First-principles data

compound & symmetry & method & result & measured \\
\hline
LiTlBaMgCrO12AsP & P-3, No. 147 & r²SCAN & density ρ 4.84 g/cm³; formation energy with respect to competing phases 73 meV per atom; energy of cohesion 4.82 eV/atom & - \\
GaCsPo2 & C2/c, No. 15 & r²SCAN & density ρ 5.93 g/cm³; formation energy with respect to competing phases -48 meV per atom; energy of cohesion 2.68 eV/atom & - \\
Ta3O7Br & Cmcm, No. 63 & r²SCAN & density ρ 7.26 g/cm³; formation energy with respect to competing phases 31 meV per atom; energy of cohesion 6.95 eV/atom & - \\
Ta9Hf7N24 & R-3, No. 148 & r²SCAN & density ρ 11.06 g/cm³; energy of cohesion 7.31 eV/atom; density of states at the Fermi level 0.129 per eV per atom & - \\
Ta7PbO19 & P2, No. 3 & r²SCAN & density ρ 8.68 g/cm³; formation energy with respect to competing phases 26 meV per atom; energy of cohesion 7.07 eV/atom & - \\
Ru8Ca4SrBaSi8 & P4mm, No. 99 & r²SCAN & density ρ 5.21 g/cm³; formation energy with respect to competing phases 8 meV per atom; energy of cohesion 5.26 eV/atom; density of states at the Fermi level 0.37 per eV per atom & - \\
Y2CI2 & P-3m1, No. 164 & r2SCAN+rVV10 & density ρ 5.46 g/cm³; formation energy with respect to competing phases -7 meV per atom; energy of cohesion 5.07 eV/atom & - \\
InS & P-3m1, No. 164 & r2SCAN+rVV10 & density ρ 4.63 g/cm³; formation energy with respect to competing phases 20 meV per atom; energy of cohesion 3.55 eV/atom & InS (Pnnm): density = 5.18 g/cm³ \\